Compound  Symmetry  Method  Result
V₂PdN  R3m  r2SCAN meta-GGA  formation energy -0.79 eV per atom
Ca₂YPt₄Ga₃  P-4m2  r2SCAN meta-GGA  nearest neighbours (Pt–Ga) 2.47 Å; nearest neighbours (Y–Pt) 2.76 Å; nearest neighbours (Ca–Ga) 3.20 Å